DFT results

hexagonal Hf2N2Se(11-20) [P63/mmc, hexagonal], 7.2-Å-thick slab by PET-OMat-S (machine-learned potential) => surface formation energy 1.24 J/m^2
Ga2PBi [I-42d], (110) surface, 8.3 Å film by HSE06 (remark: doubtful: it includes the strain energy of another functional's geometry) => surface formation energy 0.52 J/m^2
tetragonal Tm2Pd2In(100) [P4/mbm, tetragonal], 3.8-Å-thick slab by PBEsol => surface formation energy 1.19 J/m^2
orthorhombic Cu2SnTe3(100) [Imm2, orthorhombic], 8.6-Å-thick slab by PBEsol => surface formation energy 0.39 J/m^2
monoclinic Ni3Si4(001) [C2/m, monoclinic], 13.5-Å-thick slab by LDA (remark: doubtful: it includes the strain energy of another functional's geometry) => surface formation energy 1.83 J/m^2
rhombohedral CaLa2P(11-20) [R-3m, rhombohedral], 8.0-Å-thick slab by rMS-RPBEl (remark: doubtful: it includes the strain energy of another functional's geometry) => surface formation energy 0.72 J/m^2
NiAuIn2 [P-3m1], (11-20) surface, 4.2 Å film by r2SCAN+SOC (remark: doubtful: it includes the strain energy of another functional's geometry) => surface formation energy 1.00 J/m^2
orthorhombic Fe2Co(001) [Fmmm, orthorhombic], 5.9-Å-thick slab by PET-OMat-S (machine-learned potential) => surface formation energy 2.54 J/m^2
hexagonal Ca2Mg3Ir(10-10) [P63/mmc, hexagonal], 10.2-Å-thick slab by PBEsol => surface formation energy 0.74 J/m^2
Zr2NiCu [P21/m], (010) surface, 4.1 Å film by BLYP (remark: doubtful: it includes the strain energy of another functional's geometry) => surface formation energy 1.47 J/m^2
triclinic Pb2AuI7(100) [P-1, triclinic], 12.9-Å-thick slab by PET-OMAD-S (machine-learned potential) => surface formation energy 0.11 J/m^2
PdAg5 [Cmmm], (100) surface, 4.0 Å film by vdW-DF2 (remark: doubtful: it includes the strain energy of another functional's geometry) => surface formation energy 0.64 J/m^2
orthorhombic YWN3(001) [Cmcm, orthorhombic], 6.0-Å-thick slab by r2SCAN+rVV10+SOC (remark: doubtful: it includes the strain energy of another functional's geometry) => surface formation energy 1.38 J/m^2
rhombohedral Ga2AlB2As5(11-20) [R3m, rhombohedral], 7.5-Å-thick slab by HSEsol (remark: doubtful: it includes the strain energy of another functional's geometry) => surface formation energy 0.63 J/m^2
Sc6TaO12 [R-3], (10-11) surface, 11.8 Å film by PBEsol (remark: doubtful: the cells may differ in a second way, such as a distortion that only some of them made, so their differences needn't come from the stated change) => surface formation energy 1.24 J/m^2
orthorhombic SrPdNiGa5(010) [Imm2, orthorhombic], 10.7-Å-thick slab by PET-OMat-S (machine-learned potential) => surface formation energy 0.83 J/m^2
Hf3NbN4 [R-3m], (11-20) surface, 4.7 Å film by PBEsol => surface formation energy 2.91 J/m^2
LaScAl2 [P4/mmm], (110) surface, 12.5 Å film by r2SCAN => surface formation energy 1.10 J/m^2
tetragonal Ta4NbW(110) [P4/mmm, tetragonal], 4.6-Å-thick slab by r2SCAN => surface formation energy 2.66 J/m^2
ThPo2Br2 [C2/m], (001) surface, 13.5 Å film by PET-MAD-S 1.6 (machine-learned potential) => surface formation energy 0.07 J/m^2
MgNi2Cu3 [R-3m], (0001) surface, 12.5 Å film by r2SCAN+rVV10 => surface formation energy 1.49 J/m^2
tetragonal Ta3W2Ru(110) [P4/mmm, tetragonal], 9.0-Å-thick slab by r2SCAN+SOC (remark: doubtful: it includes the strain energy of another functional's geometry) => surface formation energy 3.08 J/m^2
rhombohedral MgSn4Te5(11-20) [R-3m, rhombohedral], 8.8-Å-thick slab by revTPSS (remark: doubtful: it includes the strain energy of another functional's geometry) => surface formation energy 0.26 J/m^2
tetragonal Ag4Sn(101) [I4/m, tetragonal], 7.1-Å-thick slab by LDA (remark: doubtful: it includes the strain energy of another functional's geometry) => surface formation energy 1.13 J/m^2
orthorhombic V2FeGa(110) [Ama2, orthorhombic], 3.7-Å-thick slab by PET-OMat-S (machine-learned potential) => surface formation energy 1.98 J/m^2
rhombohedral MgLaPd2(10-10) [R-3m, rhombohedral], 7.8-Å-thick slab by HSE06 (remark: doubtful: it includes the strain energy of another functional's geometry) => surface formation energy 1.06 J/m^2
tetragonal Ba4AsP(101) [P4/mmm, tetragonal], 4.4-Å-thick slab by WC (remark: doubtful: it includes the strain energy of another functional's geometry) => surface formation energy 0.40 J/m^2
tetragonal BaAg2BSe4(100) [I-42m, tetragonal], 17.0-Å-thick slab by r2SCAN+D3(BJ)+SOC (remark: doubtful: it includes the strain energy of another functional's geometry) => surface formation energy 0.58 J/m^2
orthorhombic Ba2AuSe(010) [Pmmn, orthorhombic], 13.1-Å-thick slab by PET-OMat-S (machine-learned potential) => surface formation energy 0.26 J/m^2
orthorhombic HgZn2SSe2(010) [Imm2, orthorhombic], 8.1-Å-thick slab by MS1 (remark: doubtful: it includes the strain energy of another functional's geometry) => surface formation energy 0.27 J/m^2
Mg3Y3AgZn2 [P-62m], (10-10) surface, 12.9 Å film by SevenNet-l3i5 (machine-learned potential) => surface formation energy 0.75 J/m^2
hexagonal SrRh2(10-10) [P63/mmc, hexagonal], 14.0-Å-thick slab by LDA (remark: doubtful: it includes the strain energy of another functional's geometry) => surface formation energy 1.57 J/m^2